Calculated properties

LAK on r2SCAN geometries run on amorphous In-Ga-Zn-O (In:Ga:Zn = 3:1:1), O atom (bonded to 3 In; 3.62 Å from the defect) at interstitial H (charge +1; as a hydroxyl; nearest metals In at 2.4 Å, Zn at 2.5 Å, Zn at 2.6 Å, In at 2.6 Å and In at 2.6 Å) (remark: such values missed their lab check; a learned potential made the glass) finished: quadrupole coupling C_Q of ¹⁷O = 3.32 MHz
r2SCAN+rVV10 run on a-Si2N2O (1.7 NH2 nm⁻², 3.4 OH nm⁻², 3.4 NH nm⁻²), etch step (*N)(*O)2SiF + HCl(g) → (*N)(*O)SiClF + *OH (HCl breaking the Si-O back bond), reactive Si (initial bond lengths to F, O, O, N of 1.59, 1.62, 1.62, 1.70 Å), scission of the 1.62 Å bond, 1.18 nm² supercell (remark: this method missed its lab check on barriers; its edge-sharing tetrahedra may be unusually reactive; one patch of a glass that a learned potential made; one site of one small amorphous model; the surface is metastable, as it has a lower form) finished: transition-state energy (relative to the separated reactants) = 0.57 eV, reverse barrier = 0.43 eV
PBEsol ΔSCF on r2SCAN+rVV10 geometries run on hydroxylated wurtzite ZnO(10-10), with 3.0 terminal OH, 3.0 bridging OH and 3.0 H2O per nm², N atom (in C8H25HfN4; bonded to H, 2 C and Hf; donating an H bond to O) of reacted Hf(NMe2)4 (turned into C8H25HfN4 (with H from the slab, on O)), coverage 0.75 per nm² (remark: not checked against measurements; other products may be lower) finished: core-level N 1s binding-energy shift (relative to N bonded to 2 C and Hf in gaseous Hf(NMe2)4) = 0.95 eV
HSE06 on r2SCAN geometries run on amorphous indium zinc oxide with an atomic In:Zn ratio of 5:1, O atom (bonded to 4 In; 3.08 Å from the defect) at interstitial H (charge -1; as a hydroxyl; nearest metals Zn at 2.5 Å, In at 2.6 Å, In at 2.9 Å, In at 2.9 Å and In at 3.0 Å) (remark: such values missed their lab check; a learned potential made the glass; it may ionize in a larger cell; metals trap two of the electrons, and in HSE06 such forms are almost never as stable as charge +1) finished: quadrupole coupling C_Q of ¹⁷O = 1.77 MHz